{"formula": "tetragonal TiCaO3", "case": "-0.75% uniaxial strain along [110]", "lab value": "unstrained TiCaO3 (Pnma): band gap = 3.62 eV", "xc": "evGW0@r2SCAN", "calculated bandgap energy [eV]": 4.44}
{"formula": "ordered Hf0.5Zr0.5CuGa", "sg": "P-6m2, No. 187", "case": "+1% uniaxial strain along [0001], other dimensions held", "xc": "GGA-PBEsol", "density of states N(E) averaged over approximately E_F ± 0.4 eV [states/eV per atom]": 0.670, "energy relative to the unstrained structure [meV/atom]": 0.704, "applied uniaxial stress (σ > 0 for tension) [GPa]": 1.496}
{"formula": "Sc4SbTe2Se", "sg": "I4/mmm, No. 139", "xc": "MACE-MPA-0 (machine-learned potential)", "atomic volume [Å^3/atom]": 24.3}
{"formula": "Pt6IrFe", "sg": "I4/mmm, No. 139", "case": "+2% biaxial strain in the (001) plane", "xc": "WC", "density of states N(E) averaged over approximately E_F ± 0.2 eV [states/eV per atom]": 0.919, "spin polarization near the Fermi level [%]": 13.10, "largest local magnetic moment (spin contribution) [μ_B]": 3.163}
{"formula": "In8Ag", "sg": "I4/mmm, No. 139", "xc": "PET-OMAD-S (machine-learned potential)", "atomic volume [Å^3/atom]": 24.3}
{"formula": "TiNi2O4", "sg": "Fd-3m, No. 227", "xc": "GGA-PBEsol", "enthalpy of formation [eV atom⁻¹]": -1.72}
{"formula": "Ti4N5", "sg": "I4/m, No. 87", "case": "+1.8% shear strain between [110] and [001]", "xc": "PET-OMat-S (machine-learned potential)", "energy relative to the unstrained structure [meV/atom]": 1.780, "shear stress τ [GPa]": 3.082}
{"formula": "MgCu2-type Ni2Y", "xc": "GGA-PBEsol", "lowest ω_opt(Γ) (< 0 if imaginary) [cm⁻¹]": 131.4}